First-principles data

r2SCAN run on LaSi₂ (lanthanum disilicide) (P4₃32, #212), (110) facet finished: WF = 4.0 eV
r2SCAN run on HfCuSi (Pnma) finished: ΔE_f = -0.6 eV/atom
HSE06, as a correction to r²SCAN+U+rVV10 run on NiMo2O7 (P-1), (001) surface finished: HSE06 depth of the valence band maximum below the vacuum level = 9.21 eV, electron affinity χ of the lowest-energy surface calculated with HSE06 = 5.67 eV
r2SCAN run on Cu3 Er3 Sb4 (I4̄3d, #220) finished: density = 9.17 g/cm³, energy relative to competing phases = -2 meV/atom
HSE06, as a correction to r²SCAN+rVV10 run on Nb1 O6 Re1 (P2₁, #4), (001) facet finished: HSE06 depth of the valence band maximum below the vacuum level = 9.78 eV, electron affinity χ of the lowest-energy surface calculated with HSE06 = 6.56 eV
HSE06 run on MgBeAlF7 (Cmce) finished: ΔE_f = -3.6 eV/atom
r2SCAN run on Sb₂O₃ (antimony(III) oxide) (Fd3̄m, #227) finished: r2SCAN electronic dielectric constant = 4.44
r²SCANh run on Lu15 O48 Pb1 Tc1 W7 (P1, #1) finished: ΔE_f = -3.1 eV/atom